Calculated properties

In for Si in plane 4 (site 1, with 4 Si as neighbours) at a contact of amorphous Ti0.33Si0.67 on Si, sample 2 was studied in r2SCAN, where its ΔV (doped − undoped) equals 4.65 Å³, its residual energy after dopant removal equals 0.00014 eV and its residual volume change after dopant removal (absolute value) equals 0.47 Å³.
As for Si in plane 2 (site 1, with 4 Si as neighbours) at a contact of amorphous Co0.50Si0.50 on Si, sample 2 was studied in r2SCAN, where its ΔV (doped − undoped) equals 1.99 Å³, its residual energy after dopant removal equals 0.00011 eV and its residual volume change after dopant removal (absolute value) equals 0.00034 Å³.
Within r2SCAN, substitutional Ga on Ge site 6 (3 Ti, 1 Ge and 2 Si neighbors) in the amorphous Ti0.33(Si,Ge)0.67 contact film on Si0.5Ge0.5 (sample 3) is found to have a ΔV (doped − undoped) of -0.616 Å³, a residual energy after dopant removal of 0.0011 eV and a residual volume change after dopant removal (absolute value) of 0.15 Å³.
Sb substituting for Ge in plane 5 (site 3, 3 Ge and 1 Si neighbors) at the a-Ti0.50(Si,Ge)0.50/Si0.5Ge0.5 interface, sample 9 was studied in r2SCAN, where its ΔV (doped − undoped) equals 12.6 Å³, its residual energy after dopant removal equals 0.0023 eV and its residual volume change after dopant removal (absolute value) equals 0.91 Å³.
aluminum incorporated on the silicon site surrounded by 1 Ti, 2 Ge and 2 Si (plane 2, site 2) in sample 2 of Si0.5Ge0.5 contacted with amorphous Ti0.50(Si,Ge)0.50 was studied in r2SCAN, where its ΔV (doped − undoped) equals -3.21 Å³, its residual energy after dopant removal equals 0.0024 eV and its residual volume change after dopant removal (absolute value) equals 1.1 Å³.
the Ga-for-Si substitution at plane 3, site 1 (4-fold coordinated by Si) in a-Ti0.50Si0.50-on-Si contact sample 11 was studied in r2SCAN, where its ΔV (doped − undoped) equals -0.156 Å³, its residual energy after dopant removal equals 0.00052 eV and its residual volume change after dopant removal (absolute value) equals 0.20 Å³.
Within r2SCAN, the P-for-Si substitution at plane 5, site 1 (4-fold coordinated by Si) in a-Ti0.50Si0.50-on-Si contact sample 11 is found to have a ΔV (doped − undoped) of -0.905 Å³, a residual energy after dopant removal of 0.00082 eV and a residual volume change after dopant removal (absolute value) of 0.060 Å³.
the Sb-for-Si substitution at plane 4, site 1 (4-fold coordinated by Si) in a-Ti0.33Si0.67-on-Si contact sample 3 was studied in r2SCAN, where its ΔV (doped − undoped) equals 6.64 Å³, its residual energy after dopant removal equals 0.00032 eV and its residual volume change after dopant removal (absolute value) equals 0.17 Å³.
the aluminum dopant replacing silicon at site 3 of atomic plane 4 (coordinated by 4 Si) at the interface between silicon and amorphous Ti0.50Si0.50, wide sample 3 was studied in r2SCAN, where its ΔV (doped − undoped) equals 1.64 Å³, its residual energy after dopant removal equals 0.00086 eV and its residual volume change after dopant removal (absolute value) equals 0.092 Å³.
As for Si in plane 2 (site 2, with 1 Ti and 4 Si as neighbours) at a contact of amorphous Ti0.50Si0.50 on Si, sample 7 was studied in r2SCAN, where its ΔV (doped − undoped) equals 5.25 Å³, its residual energy after dopant removal equals 0.014 eV and its residual volume change after dopant removal (absolute value) equals 2.3 Å³.
Within r2SCAN, the Si0.5Ge0.5/amorphous Ti0.33(Si,Ge)0.67 interface (sample 4) with In in place of Si at site 1 of layer 2 (neighboring atoms: 1 Ge and 3 Si) is found to have a ΔV (doped − undoped) of 8.11 Å³, a residual energy after dopant removal of 0.00066 eV and a residual volume change after dopant removal (absolute value) of 0.15 Å³.
C for Si in plane 1 (site 3, with 3 Co and 2 Si as neighbours) at a contact of amorphous Co0.50Si0.50 on Si, sample 4 was studied in r2SCAN, where its ΔV (doped − undoped) equals -13.8 Å³, its residual energy after dopant removal equals -0.021 eV and its residual volume change after dopant removal (absolute value) equals 0.65 Å³.